{"formula": "SnGa₄Sb₂Se(211)", "sg": "I-42m, tetragonal", "xc": "r2SCAN+rVV10", "specific surface energy [J m⁻²]": 0.67}
{"formula": "CdAg₄Ge₂S₇(001)", "sg": "Cc, monoclinic", "xc": "DFT (r2SCAN)", "specific surface energy [J m⁻²]": 0.35}
{"formula": "ZnEuSi(0001)", "sg": "P6₃/mmc, hexagonal", "xc": "DFT (r2SCAN)", "specific surface energy [J m⁻²]": 1.15}
{"formula": "CuCo₂Fe₈(010)", "sg": "C2/m, monoclinic", "xc": "DFT (r2SCAN)", "specific surface energy [J m⁻²]": 2.50}
{"formula": "SnTaTi₂(331)", "sg": "Fm-3m, cubic", "xc": "DFT (r2SCAN)", "specific surface energy [J m⁻²]": 1.95}
{"formula": "ZrCdF₆(100)", "sg": "Fm-3m, cubic", "xc": "DFT (r2SCAN)", "specific surface energy [J m⁻²]": 0.33}
{"formula": "Cu₄CsS₃(101)", "sg": "P4/mmm, tetragonal", "xc": "DFT (r2SCAN)", "specific surface energy [J m⁻²]": 0.28}
{"formula": "Hf₇N₈(11-2)", "sg": "P-1, triclinic", "xc": "DFT (r2SCAN)", "specific surface energy [J m⁻²]": 1.59}
{"formula": "Pt₃Co₈(001)", "sg": "C2/m, monoclinic", "xc": "DFT (r2SCAN)", "specific surface energy [J m⁻²]": 2.06}
{"formula": "pyrazine (C₄H₄N₂)", "case": "(110)-oriented surface", "xc": "r2SCAN+rVV10", "specific surface energy [J m⁻²]": 0.13}
{"formula": "tetragonal Nb₅Ge₃(112)", "xc": "DFT (r2SCAN)", "specific surface energy [J m⁻²]": 2.05}
{"formula": "ZnCo₄Si₃(01-12)", "sg": "R3, rhombohedral", "xc": "DFT (r2SCAN)", "specific surface energy [J m⁻²]": 2.10}
{"formula": "Mn₂LiO₄(001)", "sg": "I4₁/amd, tetragonal", "xc": "DFT (r2SCAN)", "remark": "perhaps lowered by a distortion", "specific surface energy [J m⁻²]": 0.78}
{"formula": "gray Se(01-11)", "xc": "r2SCAN+rVV10", "specific surface energy [J m⁻²]": 0.26, "experiment": "Se (P3121): mean surface energy = 0.291 J/m² (sessile drop)"}
{"formula": "POClF2", "sg": "Pnma", "case": "(211) surface", "xc": "r2SCAN+rVV10", "specific surface energy [J m⁻²]": 0.11}
{"formula": "Bi₂AgAc(201)", "sg": "P4/nmm, tetragonal", "xc": "r2SCAN+rVV10", "specific surface energy [J m⁻²]": 0.90}
{"formula": "TlKSe₃(001)", "sg": "Cmc2₁, orthorhombic", "xc": "DFT (r2SCAN)", "specific surface energy [J m⁻²]": 0.20}
{"formula": "FeMn(100)", "sg": "Pmma, orthorhombic", "xc": "DFT (r2SCAN)", "specific surface energy [J m⁻²]": 1.82}
{"formula": "SnLa₂CaN(101)", "sg": "P4/mmm, tetragonal", "xc": "DFT (r2SCAN)", "specific surface energy [J m⁻²]": 0.95}
{"formula": "Ni₂CaGe₂(001)", "sg": "I4/mmm, tetragonal", "case": "spin-paired calculation", "xc": "DFT (PBEsol)", "specific surface energy [J m⁻²]": 1.22}
{"formula": "CuTi₂(103)", "sg": "I4/mmm, tetragonal", "xc": "DFT (r2SCAN)", "specific surface energy [J m⁻²]": 2.09}
{"formula": "δ′-SrSiO₃(011)", "xc": "DFT (r2SCAN)", "specific surface energy [J m⁻²]": 0.93}
{"formula": "A15 HgTi₃(111)", "sg": "Pm-3n, cubic", "xc": "DFT (r2SCAN)", "specific surface energy [J m⁻²]": 2.02}
{"formula": "Bi₂Te₃O₁₀(100)", "sg": "C2/c, monoclinic", "xc": "DFT (r2SCAN)", "specific surface energy [J m⁻²]": 0.44}